Q: What does rev-vdW-DF2 give for orthorhombic Ga3 La1 (Pmmn, #59) (remark: doubtful: it includes the strain energy of another functional's geometry)?
A: The formation energy from the elements is -0.6 eV/atom.

Task: estimate the r²SCAN result for monoclinic Mo1 S2 Se2 Sn1 (Pm, #6) (remark: doubtful: it includes the strain energy of another functional's geometry).
Answer: formation energy from the elements -0.4 eV/atom

Q: What does GGA-PBEsol give for trigonal Al2 C3 Ta1 (P3̄m1, #164)?
A: The formation energy from the elements is 0.1 eV/atom.

Task: estimate the LAK result for Pd3Cd2 (I4/mmm) (remark: doubtful: it includes the strain energy of another functional's geometry).
Answer: formation energy from the elements -0.3 eV/atom